{"compound": "substrate-free Hf0.5Zr0.5O2 film 5 cation layers thick, cut parallel to the (101) plane of the tetragonal P42/nmc crystal", "system": "indexed on a 3.6 × 3.6 × 5.2 Å cell, Hf and Zr in alternate planes, with 2 × (O replaced by NH) on each face per 45 Å² cell", "method": "r2SCAN+rVV10", "remark": "not checked against measurements; sensitive to the arrangement of H", "avg. bond length of NH bound to 3 cations (lower-E_vac face) [Å]": 2.33, "average Bader charge q(NH) at sites with 3 nearest-neighbour cations on the face of lower vacuum level [e]": -1.24, "mean cation–O bond length for 3-coordinate O on the lower-vacuum-level side [Å]": 2.20, "Bader charge averaged over O sites bound to 3 cations on the face of lower vacuum level [e]": -1.35, "mean cation–O bond length for 4-coordinate O on the lower-vacuum-level side [Å]": 2.21, "Bader charge averaged over O sites bound to 4 cations on the face of lower vacuum level [e]": -1.34}